{"compound": "gas-phase reaction Ag(hfac)(vtms) → Ag(hfac) + SiMe3(vinyl)", "system": "hfac: hexafluoroacetylacetonato, vtms: vinyltrimethylsilane", "method": "ωB97M(2)//PBE0-D3(BJ)", "remark": "not checked against measurements", "enthalpy of bond dissociation at 298 K [kJ mol⁻¹]": 134.4}
{"compound": "gas-phase reaction Zr(NMe2)4(AsH3) → Zr(NMe2)4 + AsH3", "method": "CCSD(T)//PBE0-D3(BJ)", "remark": "not checked against measurements; a ligand is only loosely held", "enthalpy of bond dissociation at 298 K [kJ mol⁻¹]": 15.4}
{"compound": "the gas-phase reaction YPhCl2 → YCl2 + Ph", "method": "ωB97M(2)//PBE0-D3(BJ)", "remark": "not checked against measurements", "enthalpy of bond dissociation at 298 K [kJ mol⁻¹]": 333.7}
{"compound": "gas-phase reaction SnF4(PMe3) → SnF4 + PMe3", "method": "r2SCAN-D4//PBE0-D3(BJ)", "remark": "not checked against measurements", "enthalpy of bond dissociation at 298 K [kJ mol⁻¹]": 142.9}
{"compound": "the gas-phase reaction Pt(EtCp)Me3 → PtMe3 + EtCp", "method": "r2SCAN-D4//PBE0-D3(BJ)", "remark": "not checked against measurements", "enthalpy of bond dissociation at 298 K [kJ mol⁻¹]": 277.3}
{"compound": "the gas-phase reaction Si(NMe2)3(OiPr) → Si(NMe2)3 + OiPr", "method": "PBE0-D3(BJ)", "remark": "not checked against measurements", "enthalpy of bond dissociation at 298 K [kJ mol⁻¹]": 484.4, "reaction entropy ΔSr (298 K, 1 bar) [J/(mol K)]": 215}
{"compound": "gas-phase reaction WCp(CO)2(NO) → WCp(CO)2 + NO", "method": "ωB97M(2)//PBE0-D3(BJ)", "remark": "not checked against measurements; a ground state's spin is unsure", "enthalpy of bond dissociation at 298 K [kJ mol⁻¹]": 420.9}
{"compound": "gas-phase reaction SiCpCl3 → SiCl3 + Cp", "method": "ωB97M-V//PBE0-D3(BJ) in PySCF", "remark": "not checked against measurements", "enthalpy of bond dissociation at 298 K [kJ mol⁻¹]": 320.9}
{"compound": "gas-phase reaction Ta(allyl)Cl4 → TaCl4 + allyl", "method": "PBE0-D3(BJ)", "remark": "not checked against measurements", "enthalpy of bond dissociation at 298 K [kJ mol⁻¹]": 173.3, "reaction entropy ΔSr (298 K, 1 bar) [J/(mol K)]": 182}
{"compound": "gas-phase reaction TeH(SH) → TeH + SH", "method": "r2SCAN-D4//PBE0-D3(BJ)", "remark": "not checked against measurements; spin-orbit coupling is treated only roughly", "enthalpy of bond dissociation at 298 K [kJ mol⁻¹]": 208.9}
{"compound": "the gas-phase reaction Hf(NMe2)(OiPr)3 → Hf(OiPr)3 + NMe2", "method": "ωB97M(2)//PBE0-D3(BJ)", "remark": "not checked against measurements", "enthalpy of bond dissociation at 298 K [kJ mol⁻¹]": 381.4}
{"compound": "gas-phase reaction CrO2(OH)2 → CrO2(OH) + OH", "method": "CCSD(T)//PBE0-D3(BJ)", "remark": "not checked against measurements; a large T1 diagnostic", "enthalpy of bond dissociation at 298 K [kJ mol⁻¹]": 340.4}
{"compound": "gas-phase reaction ScCp2H → ScCp2 + H", "method": "ωB97M-V//PBE0-D3(BJ)", "remark": "not checked against measurements", "enthalpy of bond dissociation at 298 K [kJ mol⁻¹]": 283.1, "ΔG (298 K, 1 bar) [kJ mol⁻¹]": 247, "ΔG (500 K, 1 bar) [kJ mol⁻¹]": 223, "ΔG (700 K, 1 bar) [kJ mol⁻¹]": 200}
{"compound": "gas-phase reaction Sn(SiMe3)Cl3 → SnCl3 + SiMe3", "method": "ωB97M-V//PBE0-D3(BJ)", "enthalpy of bond dissociation at 298 K [kJ mol⁻¹]": 306.4, "ΔG (298 K, 1 bar) [kJ mol⁻¹]": 255, "ΔG (500 K, 1 bar) [kJ mol⁻¹]": 218, "ΔG (700 K, 1 bar) [kJ mol⁻¹]": 181}
{"compound": "gas-phase reaction Ge(allyl)Cl3 → GeCl3 + allyl", "method": "ωB97M-V//PBE0-D3(BJ)", "remark": "not checked against measurements", "enthalpy of bond dissociation at 298 K [kJ mol⁻¹]": 258.5, "ΔG (298 K, 1 bar) [kJ mol⁻¹]": 208, "ΔG (500 K, 1 bar) [kJ mol⁻¹]": 172, "ΔG (700 K, 1 bar) [kJ mol⁻¹]": 136}
{"compound": "the gas-phase reaction SnMe3(CH2Ph) → SnMe3 + CH2Ph", "method": "r2SCAN-D4//PBE0-D3(BJ)", "enthalpy of bond dissociation at 298 K [kJ mol⁻¹]": 215.3}